Relaxed structures from a DFT study of the reaction (CH3)3CNH2* → (CH3)3CNH* + H* on Mo(110) precovered with 1.8 CH2CHCHCH2 per nm²

They can include metastable forms and reference structures, such as a clean host or a free molecule. Learned potentials proposed many of the starting structures, and made any amorphous part.

A slab (C8H12Mo64), relaxed in rev-vdW-DF2 with the first 32 atoms held:
84
Lattice="10.9074 0 0 -3.6358 10.2836 0 0 0 25" pbc="T T F"
Mo 0 0 6
Mo 2.727 0 6
Mo 5.454 0 6
Mo 8.181 0 6
Mo -0.909 2.571 6
Mo 1.818 2.571 6
Mo 4.545 2.571 6
Mo 7.272 2.571 6
Mo -1.818 5.142 6
Mo 0.909 5.142 6
Mo 3.636 5.142 6
Mo 6.363 5.142 6
Mo -2.727 7.713 6
Mo 0 7.713 6
Mo 2.727 7.713 6
Mo 5.454 7.713 6
Mo 0.909 1.285 8.226
Mo 3.636 1.285 8.226
Mo 6.363 1.285 8.226
Mo 9.089 1.285 8.226
Mo 0 3.856 8.226
Mo 2.727 3.856 8.226
Mo 5.454 3.856 8.226
Mo 8.181 3.856 8.226
Mo -0.909 6.427 8.226
Mo 1.818 6.427 8.226
Mo 4.545 6.427 8.226
Mo 7.272 6.427 8.226
Mo -1.818 8.998 8.226
Mo 0.909 8.998 8.226
Mo 3.636 8.998 8.226
Mo 6.363 8.998 8.226
Mo 0.008 0.029 10.427
Mo 0.007 7.699 10.439
Mo -0.91 10.255 10.421
Mo 8.179 0.018 10.468
Mo 1.81 2.55 10.485
Mo 4.536 2.589 10.472
Mo 7.268 2.578 10.458
Mo 9.984 2.585 10.456
Mo 0.931 5.126 10.489
Mo 3.624 5.119 10.459
Mo 9.083 5.146 10.471
Mo 6.375 5.155 10.462
Mo 2.72 7.72 10.453
Mo 5.429 7.721 10.461
Mo 8.168 7.723 10.479
Mo 1.82 10.276 10.492
Mo 4.517 6.449 12.549
Mo 0.836 1.323 12.559
Mo 9.029 1.345 12.596
Mo -0.006 3.863 12.62
Mo 5.479 3.88 12.602
Mo 8.192 3.866 12.632
Mo -0.914 6.43 12.609
Mo 1.771 6.437 12.584
Mo 7.294 6.433 12.643
Mo -1.81 8.956 12.573
Mo 0.945 8.979 12.627
Mo 3.623 1.259 12.677
Mo 6.37 1.283 12.653
Mo 6.378 9.017 12.661
Mo 2.786 3.829 12.767
Mo 3.672 8.968 12.769
C -3.204 9.131 14.546
C 4.013 0.003 14.578
C 4.593 1.353 14.596
C 4.138 3.845 14.602
C 4.133 7.687 14.595
C 6.621 8.136 14.603
H 5.264 3.947 14.709
H 4.474 6.612 14.674
H -2.211 8.655 14.747
C 3.668 2.474 14.77
C 5.245 8.622 14.758
H 1.137 9.485 14.774
H 5.676 1.494 14.854
H 6.863 7.08 14.889
H -3.331 10.053 15.131
H 3.683 4.606 15.247
H -0.518 10.127 15.192
H 3.264 7.803 15.253
H 2.788 2.301 15.4
H 5.097 9.509 15.384
